[r²SCAN] Al7In [Fm-3m] (remark: without LO-TO splitting): highest-frequency Γ mode without LO–TO splitting = 304 cm⁻¹
[GGA-PBEsol] PbSn4SeTe4 [I4mm], (100) plane strained biaxially by +1%: lowest zone-center optical phonon frequency (negative if imaginary) = -63.76 cm⁻¹
[r²SCAN] Na2YAgBr6 [R3]: formation energy from the elements = -1.78 eV per atom
[WC] Be2Si2P3As [C2] (remark: doubtful: it includes the strain energy of another functional's geometry): formation energy from the elements = -0.35 eV per atom